Calculated properties

orthorhombic AuP (space group #74) by HSE06 -> calculated energy band gap 1.1 eV
hexagonal LaRhTe (space group #194) by r²SCAN -> calculated energy band gap 0.0 eV
NaLaFe2O6 (space group Fm-3m) by r²SCAN -> density 5.70 g/cm³, energy relative to the most stable decomposition products 3 meV/atom, cohesive energy 5.28 eV atom⁻¹, total DOS at the Fermi energy 0.18 per eV per atom
triclinic TlCuCoWO6 (space group #1) by r2SCAN+U -> formation energy from the elements -1.4 eV atom⁻¹
monoclinic Cd5(BO3)3Cl (space group #8) by r²SCAN -> density 5.66 g/cm³, energy relative to the most stable decomposition products 4 meV/atom, cohesive energy 4.69 eV atom⁻¹
orthorhombic Cs3AuO2 (space group #72) by r²SCAN -> formation energy from the elements -1.0 eV atom⁻¹
orthorhombic CoPd2 (space group #71) by PBE -> calculated energy band gap 0.0 eV
PaPdPtZn (space group P4/nmm) by r²SCAN -> density 13.36 g/cm³, cohesive energy 5.06 eV atom⁻¹, total DOS at the Fermi energy 0.825 per eV per atom